Computed values

Q: What does r2SCAN give for orthorhombic Ca3Y3Si4 (Amm2, no. 38)?
A: The G-modulus is 46.3 GPa, the elastic modulus (E) is 111 GPa, the Poisson's ratio ν is 0.20, the density ρ is 3.36 g/cm3, the bulk modulus −V(∂P/∂V) is 62.0 GPa and the A^U is 0.20.